Computed values

formula, system, functional, remark, result
bilayer of WSiGeN4 (N-Ge-N-W-N-Si-N from the bottom) on WSi2N4 with its upper layer shifted 5/6 of the cell's long diagonal from AbBcBbA AcCbCcA stacking, "sites lettered from the bottom, anions in capitals, strained to a common lattice, AbBcBbA BaAcAaB is at 1/3", r2SCAN+rVV10, not checked against measurements, ΔE relative to AbBcBbA BaAcAaB stacking 63.47 meV per unit cell; vertical distance between the nearest atomic planes of adjacent layers 3.214 Å; dipole potential step (upper vacuum relative to lower vacuum) 541.7 mV
bilayer of MoSiGeN4 (N-Si-N-Mo-N-Ge-N from the bottom) on WSi2N4 midway between AbBcBbA BaAcAaB and AbBcBbA CbBaBbC stacking, "stacking listed bottom to top, anions in uppercase, layers strained to a common in-plane lattice constant", HSE06-D3(BJ) on r2SCAN+rVV10 geometries, "not checked against measurements; sensitive to the layer spacing, which this method didn't relax", ΔE relative to AbBcBbA BaAcAaB stacking 53.72 meV per unit cell
bilayer of MoSiGeN4 (N-Ge-N-Mo-N-Si-N from the bottom) on MoSiGeN4 (N-Si-N-Mo-N-Ge-N from the bottom) in AbBcBbA CbBaBbC stacking, "stacking sequence read from the bottom up, capital letters denote anions", r2SCAN+rVV10, not checked against measurements, ΔE relative to AbBcBbA BaAcAaB stacking 37.37 meV per unit cell; vertical distance between the nearest atomic planes of adjacent layers 2.943 Å; interlayer shear mode (SM) frequency for rigid layers 11.9 cm^-1; rigid-layer breathing mode frequency 29.7 cm^-1